DFT results

CuAsSe (Pbcn) was studied in TM (remark: doubtful: it includes the strain energy of another functional's geometry), where its formation enthalpy equals -0.03 eV atom⁻¹. Within r²SCAN, Rh4Ir2In2BC (I4/mmm) is found to have a formation enthalpy of -0.23 eV atom⁻¹. Within r2SCAN+rVV10, Mo3VSe4Te4 (Pm) is found to have a formation enthalpy of -0.52 eV atom⁻¹. Within r²SCAN, ordered In0.8Al0.2As0.1P0.1Sb0.8 (C222) is found to have a formation enthalpy of -0.25 eV atom⁻¹.